Calculated properties

* (100)-oriented Si5C surface [#44], 7.1 Å thick layer: PET-OMat-S (machine-learned potential) surface formation energy 1.3 J m⁻²
* TiNbAl6 [C2/m]: LDA DOS near E_F (about ±0.4 eV) 0.316 states/eV per atom
* ZnCd3Te3Se [#160]: RPBE (remark: doubtful: it includes the strain energy of another functional's geometry) enthalpy of formation -0.5 eV per atom
* (010)-oriented B27 TiSi surface, 9.1 Å thick layer: PBEsol electron work function 4.0 eV
* Bi2SbAsS4I4 [#6]: PBE+D3(BJ) mean bond length at the Sb site for 3-fold coordination 2.638 Å, mean bond length at the As site for 3-fold coordination 2.473 Å
* (10-10)-oriented Al3In3SbP2As3 surface [#157], 6.2 Å thick layer: HSE06@PBE calculated direct band gap 1.840 eV
* Pt [Fm-3m], (110) surface, 6.9 Å film: RPBE+SOC DOS near E_F (about ±0.2 eV) 1.640 states/eV per atom
* AlGaIn2As4 [#8]: PBE enthalpy of formation -0.3 eV per atom